Calculated properties

crystal, space group, system, functional, remark, result
Y3Sc4InN8, #47, "neutral vacant Y site (VY) (site 2 of 3), 32-atom cell, from the pure elements", SevenNet-l3i5+D3(BJ) (machine-learned potential), -, formation energy 8.37 eV
Cu4Bi3SbS8, #6, -, PBEsol, -, formation energy -0.32 eV/atom
BaAg2S2(10-11), #164, 13.5 Å film, r2SCAN, -, electron affinity 3.71 eV
ordered Ge1.5Si1.5N4, #6, "neutral vacant Ge site (VGe) (site 2 of 3), 28-atom cell", PBEsol, "doubtful: the moment doesn't fit the electron count, so bands are partly filled on this k-mesh", net spin moment of the cell 3.818 μB; largest spin moment on one atom 0.333 μB
ordered In0.5Ga0.5S0.5Se0.5, #160, -, PET-OMAD-S+D3(BJ) (machine-learned potential), -, volume 23.7 Å³/atom
SnSb2Te4, #166, "2D form, 2 layers", PBE, -, calculated band gap 0.36 eV
ThSb2, -, "(100)-oriented slab, about 9 Å thick", LDA, -, work function 5.02 eV
NaMnH4, #65, -, PET-OMat-S (machine-learned potential), -, volume 10.7 Å³/atom
ilmenite-type ZnSnO3, R-3, -, PBEsol, -, static dielectric constant 14.5
Ge3Si3P4As2, Cm, "sheet, 2 layers", PBE+D3(BJ), doubtful, ionization potential 4.96 eV
CoNiGeSi, #26, -, AM05, -, density of states within about 0.2 eV of the Fermi level 0.371 states/eV per atom
Nb2CAl MAX phase, #194, "neutral vacant Nb site (VNb), 32-atom cell, from the pure elements", r2SCAN+SOC, doubtful: it includes the strain energy of another functional's geometry, formation energy 4.09 eV
PdNi7Ge4Si4, #6, "neutral vacant Ni site (VNi) (site 1 of 5), 32-atom cell", r2SCAN, -, mean outward shift of the defect site's first shell of neighbours -0.033 Å; largest shift of a host atom 0.221 Å
HfZrZn(110), #107, 11.4 Å film, PBE, -, work function 4.23 eV
NiAs-type CrSb(11-20), #194, 4.0 Å film, PBEsol, doubtful: it includes the strain energy of another functional's geometry, surface energy 0.99 J/m2
CuPt-ordered GaAs0.5Sb0.5(11-20), #160, 6.3 Å film, PBEsol, -, surface energy 0.61 J/m2